Calculated properties

Calculations on the (311) surface of Pb2InNa (P4/mmm) with r2SCAN yield a surface energy of 0.31 J/m².
With r2SCAN, we obtain for the (01-12) surface of delafossite CuGaO2 (R-3m) a surface energy of 0.86 J/m².
With r2SCAN, we obtain for the (10-10) surface of Ti4Sn5O18 (P321) a surface energy of 1.29 J/m².
Calculations on the (1-10) surface of Mo3AlO8 (P-1) with r2SCAN yield a surface energy of 1.56 J/m².